Simulation summary

Within DFT (PBE), TiVCSn (P3m1) is found to have a volume of 17.3 Å³ per atom.

HfWO4 (I-4m2) was studied in DFT (PBEsol), where its volume equals 12.4 Å³ per atom.